Computed values

With r2SCAN, we obtain for Zr2Ir2Sn (P4/mbm, No. 127) a formation energy of -0.83 eV per atom.
With r2SCAN, we obtain for Mg2Rh5BeB2 (P4/mbm, No. 127) a computed band gap of 0.00 eV.
Calculations on KSr2USe5 (Immm, No. 71) with r2SCAN+rVV10 shifted to the HSE06 gap yield a refractive index at 589 nm (along a) of 2.90, a refractive index at 589 nm (along b) of 3.02 and a refractive index at 589 nm (along c) of 3.09.
Calculations on Ca5Sb3O (I4/mcm, No. 140) with r2SCAN+rVV10 yield a permittivity at 633 nm (ε1) of 8.2 and a permittivity at 633 nm (ε2) of 5.0.
Calculations on Ba2Ta2O7 (Cmcm, No. 63) with r2SCAN yield an electron density of states mass of 1.5 m_e, an effective density of conduction states at 300 K of 4.8e+19 per cm³, a distance to the next conduction band of 0.03 eV, a hole mass of 2.3 m_e, a hole density of states mass of 3.1 m_e and an effective density of valence states at 300 K of 1.3e+20 per cm³.
Calculations on MoB2O6 (C2, No. 5) with r2SCAN yield a quadrupole coupling size (B) of 1.35 MHz and a highest NQR line (B) of 0.711 MHz.
With r2SCAN, we obtain for Mg3PtAl3Sn2 (P-62m, No. 189) a colour CIELAB (L*) of 83, a colour CIELAB (a*) of 3, a colour CIELAB (b*) of 0.00 and a colour CIELAB (C*) of 3.
Calculations on BaThAs2 (R-3m, No. 166) with r2SCAN+rVV10 yield a quadrupole coupling size (Th) of 530 MHz, a highest NQR line (Th) of 159 MHz, a field gradient Vzz (As) of 1.01 ×10²¹ V/m², a field gradient's asymmetry (As) of 0.00, a quadrupole coupling size (As) of 7.57 MHz and a highest NQR line (As) of 3.79 MHz.
Calculations on Ni7InAs2 (I4/mmm, No. 139) with r2SCAN yield an absorption of a small sphere in water (400 to 700 nm) of 22 μm²/μm³ and an absorption of a small sphere in water (700 to 1350 nm) of 4.4 μm²/μm³.
With r2SCAN+rVV10, we obtain for orpiment (arsenious sulfide) a mean Bader basin volume (As) of 19.4 Å³ and a mean Bader basin volume (S) of 26.4 Å³.
Calculations on Cd2InBi5 (Cm, No. 8) with r2SCAN+rVV10 yield a nearest neighbours (Cd–Cd) of 2.88 Å, a nearest neighbours (Cd–Bi) of 3.06 Å and a nearest neighbours (Cd–In) of 3.29 Å.
With r2SCAN, we obtain for the 119Sn Mössbauer spectrum of Mg10TiSnO8(BO3)4 (C2/m) an isomer shift against CaSnO3 or SnO2 (Sn) of 0.20 mm/s, a quadrupole splitting (Sn) of -1.48 mm/s, a field gradient Vzz (Sn) of 17.5 ×10²¹ V/m² and a field gradient's asymmetry (Sn) of 0.31.